Computed values

compound & space group & system & theory & remark & relaxed ΔW$_{sep}$ per Fe atom (bulk-to-surface E$_{seg}$, negative if embrittling) [eV] & relative shift of the relaxed separation work from the pure-crystal value [%] \\
\hline
iridium & Fm$\bar{3}$m, #225 & (111) cleavage with Fe replacing Ir atoms at the fracture plane, Γ_Fe = 3.91 nm⁻² (1 per 4 primitive 2D cells), cell charge q = 0, cleaved between atomic planes spaced by 2.22 Å & PBEsol on rescaled r2SCAN geometries & the same calculation in r2SCAN missed its lab check & 0.10 & 1.2 \\